compound  space group  method  lowest optical phonon at the zone centre (negative if imaginary) [cm⁻¹]
orthorhombic Ta₃W₆Ti₂Nb  Immm  r²SCAN  111.5